DFT results

r2SCAN run on tetragonal CdMgCa (P4/nmm, #129) finished: flat-surface solar absorptance = 24 %, negative of the ratio of the real to the imaginary part of the permittivity at 800 nm = 0.89, reflectivity at 800 nm = 76 %, T_vis (daylight, 10 nm thick film) = 44 %, reflectance contrast between polarisations at 800 nm = 5 points, Ep,mid/Ep,max of the three principal plasma energies = 1
r2SCAN+rVV10 run on cubic ThTe (thorium monotelluride) (Fm3̄m, #225) finished: flat-surface solar absorptance = 38 %, negative of the ratio of the real to the imaginary part of the permittivity at 532 nm = 0.00, reflectivity at 532 nm = 32 %, T_vis (daylight, 10 nm thick film) = 58 %
r2SCAN+rVV10 run on tetragonal AcLiSb₂Se (P4/nmm, #129) finished: flat-surface solar absorptance = 41 %, negative of the ratio of the real to the imaginary part of the permittivity at 1064 nm = 2.09, reflectivity at 1064 nm = 66 %, T_vis (daylight, 10 nm thick film) = 66 %, reflectance contrast between polarisations at 1064 nm = 70 points
r2SCAN run on orthorhombic PdScGe (Pnma, #62) finished: flat-surface solar absorptance = 49 %, negative of the ratio of the real to the imaginary part of the permittivity at 633 nm = 0.00, reflectivity at 633 nm = 49 %